## amorphous InZnO_x (In/Zn = 1/2), 14 O atoms (those within 4 Å of the defect) at an O vacancy (charge 0; the missing O was bonded to 2 In and 2 Zn; nearest metals In at 1.5 Å, Zn at 1.9 Å, In at 2.6 Å, Zn at 3.0 Å and Zn at 3.0 Å)
r²SCAN results
remark: not checked against measurements; a learned potential made the glass
mean initial-state O 1s binding-energy shift (relative to the same atoms without the defect): -0.02 eV

## iridium monosilicide (IrSi) (Pnma), jump of one matrix silicon atom into an adjacent vacant silicon site, 2.71 Å jump with fractional vector -0.36, -0.5, -0.13
LAK + a wind-force scattering model results
remark: the same calculation in r2SCAN missed its lab check; the crystal distorts easily, so it may depend on the cell; may depend on the cell's size; its sign is often wrong in transition metals
electron-wind coefficient K, the wind's effective charge times the resistivity (negative if pushed along the electron flow) (current along the jump): 404 μΩ cm

## 180° ferroelectric domain wall lying in the (11$\bar{2}$0) plane of wurtzite Al$_{0.917}$Sc$_{0.042}$B$_{0.042}$N, the armchair inversion boundary, one random arrangement of 240 sites
r²SCAN on r²SCAN+rVV10 geometries results
remark: not checked against measurements
wall energy: 269 mJ/m²
mean barrier for the wall to move one step, held flat: 276 mJ/m²

## the reaction C2H2* → CHC* + H* on Ni(111)
harmonic transition-state theory on rev-vdW-DF2 results
remark: this method missed its lab check on barriers
log10 of the forward rate constant in s⁻¹ (200 °C): 2.8
log10 of the forward rate constant in s⁻¹ (300 °C): 4.8
log10 of the forward rate constant in s⁻¹ (400 °C): 6.1
log10 of the backward rate constant in s⁻¹ (300 °C, per site at unit coverages): 6.6
log10 of the reaction probability per collision from the gas (300 °C): 0.0

## (3-aminopropyl)triethoxysilane adsorbed on Si(100)-(2×1), with one Cl on each dimer atom, coverage 0.42 per nm², intact
r²SCAN+rVV10 results
remark: not checked against measurements
adsorption energy (negative if bound): -0.93 eV

## aluminum and fluorine co-doped monoclinic ZrO$_{2}$ (P21/c) with cation-site and anion-site dopant fractions of 6.25% and 3.12% respectively, stress-free, one quasi-random Zr30Al2O62F2 cell
r²SCAN+rVV10 results
effective coordination number of Al: 5.7
mean bond length of Al: 1.938 Å
effective coordination number of Zr: 6.6
mean bond length of Zr: 2.134 Å
effective coordination number of O: 3.3
mean bond length of O: 2.120 Å

## clean Cu(111) surface, reaction HfCl4 → HfCl3* + Cl* at a full inhibitor layer of methanesulfonic acid (bound by MeSO3H → CH3SO3* + ½ H2; 5.4 per nm²), 1.48 nm² cell, gas at 10 Pa
transition-state theory on optB88-vdW//r²SCAN+rVV10 results
remark: not checked against measurements; an inhibitor lifts off the surface, over an unknown barrier; from a constrained structure, not a true saddle; includes a rearrangement of the surface; the inhibitors move aside, over an unknown barrier; the reference layer relaxed to a lower form; the top may be a constrained point on the way into the layer; with estimated vibrations
Arrhenius activation energy of the reaction from the adsorbed state (250 °C): 0.51 eV
log10 of the rate constant of the reaction from the adsorbed state in s⁻¹ (250 °C): 8.5
log10 of the reverse rate constant in s⁻¹ (250 °C): -0.6
log10 of the reaction probability per collision (250 °C): 0.0

## low-density amorphous InGaZnO$_{4}$ (5.53 g/cm³), O atom (of a hydroxyl; neighbours Zn at 2.19 Å (which has 4 O), In at 2.20 Å (5 O), In at 2.28 Å (6 O); H at 0.971 Å; 0.97 Å from the defect) at an O vacancy holding two H (charge +2; as one H on metal and a hydroxyl; the missing O was bonded to 1 In and 2 Ga; nearest metals Ga at 1.7 Å, In at 2.2 Å, Ga at 2.5 Å, Zn at 3.0 Å and Ga at 3.5 Å)
r²SCAN results
remark: such values missed their lab check; a learned potential made the glass
quadrupole coupling C_Q of ¹⁷O: -6.00 MHz
field-gradient asymmetry η: 0.81

## Fe-doped tetragonal (P42/nmc) ZrO$_{2}$ with Fe on 6.25% of cation sites and compensating vacancies on 1.56% of O sites, stress-free, one quasi-random Zr30Fe2O63 cell
r²SCAN+rVV10 results
remark: not checked against measurements
calculated band gap (counting any defect levels): 2.13 eV

## Mn at the Σ9 (114)[1$\bar{1}$0] symmetric tilt grain boundary in bcc Mo, 1.19 solute atoms per nm²
GGA-PBEsol results
remark: the same calculation in r2SCAN missed its lab check
segregation energy from its most stable site in bulk Mo (negative if bound) (most stable site): -1.14 eV

## cubic gallium phosphide, Ti incorporated on the Ga sublattice
r²SCAN with HSE06 band edges results
remark: this method missed its lab check
highest stable charge: 1 e
lowest stable charge: -1 e

## the transition state of the gas-phase protolysis Si(CH3)3(N(CH3)2) + HI → SiI(CH3)2(N(CH3)2) + CH4, singlet path
ωB97X-D3(BJ) results
magnitude of the imaginary frequency: 678 cm-1
total Hirshfeld charge on the first reactant's atoms: 0.37 e